monoclinic ThPbS3 [P2_1/m] by MACE-MPA-0+D3(BJ) (machine-learned potential) -> bulk elastic modulus 63 GPa
AgRuRh2Co2 [Pm], 2 + 2 superlattice by PET-OMat-S (machine-learned potential) -> bulk elastic modulus 157 GPa
tetragonal Al6BiSbTe4 [P4/mmm], 1/1 superlattice by PET-OMAD-S (machine-learned potential) -> bulk elastic modulus 58 GPa
orthorhombic Au2Zn3Cu3 [Pmmm], 1/1 superlattice by PET-OMat-S (machine-learned potential) -> bulk elastic modulus 119 GPa
tetragonal Zr4Co3Ga [P4/mmm] by MACE-MPA-0 (machine-learned potential) -> bulk elastic modulus 122 GPa
tetragonal MgZnSn2Sb4 [I-4], 1/1 superlattice by SevenNet-0 (machine-learned potential) -> bulk elastic modulus 41 GPa
monoclinic Cu2C2N2SeS [Pc], 2/2 superlattice by DFT (PBEsol) -> bulk elastic modulus 52 GPa
Ta5Nb5Mn2 [Pmma], 2 + 2 superlattice by SevenNet-l3i5 (machine-learned potential) -> bulk elastic modulus 187 GPa
Y4PTeSe2 [P2/m] by MACE-MPA-0 (machine-learned potential) -> bulk elastic modulus 70 GPa
hexagonal Nb4Co6SiGe [P-6m2], 2/2 superlattice by MACE-MPA-0 (machine-learned potential) -> bulk elastic modulus 227 GPa
trigonal CsAlBiH [P3m1] by DFT (PBEsol) -> bulk elastic modulus 24 GPa
tetragonal Ca2LiCdGa6 [P-4m2], 1/1 superlattice by PET-MAD-S 1.6 (machine-learned potential) -> bulk elastic modulus 53 GPa
monoclinic Cd2C3 [C2/m] by PET-OMat-S (machine-learned potential) (remark: doubtful) -> bulk elastic modulus 76 GPa
trigonal Al2SbAs [P-3m1], 2/2 superlattice by DFT (r2SCAN) -> bulk elastic modulus 77 GPa
cubic NbFeCo4 [F-43m] by PET-OMat-S (machine-learned potential) -> bulk elastic modulus 171 GPa
tetragonal CrNi3 [P4/mmm] by PET-OMat-S (machine-learned potential) -> bulk elastic modulus 208 GPa
MnFeNi4Si2 [P4/mmm] by MACE-MPA-0 (machine-learned potential) -> bulk elastic modulus 183 GPa
cubic Cs2SnGeI6 [Fm-3m], 1/1 superlattice by PET-OMat-S (machine-learned potential) -> bulk elastic modulus 17 GPa
orthorhombic CoZnGe [Amm2] by MACE-MPA-0 (machine-learned potential) -> bulk elastic modulus 132 GPa
rhombohedral MgZnC [R-3m], 2/2 superlattice by SevenNet-l3i5 (machine-learned potential) -> bulk elastic modulus 122 GPa
monoclinic SiGeS4 [Pc], 2/2 superlattice by DFT (PBEsol) -> bulk elastic modulus 24 GPa
trigonal MgZnS2 [P3m1], 1/1 superlattice by DFT (r2SCAN) -> bulk elastic modulus 68 GPa
rhombohedral ZrTiSe2H2Br2 [R3m], 1/1 superlattice by PET-OMAD-S+D3(BJ) (machine-learned potential) -> bulk elastic modulus 53 GPa
tetragonal MoWCoNi [P4/nmm], 1/1 superlattice by SevenNet-l3i5 (machine-learned potential) -> bulk elastic modulus 272 GPa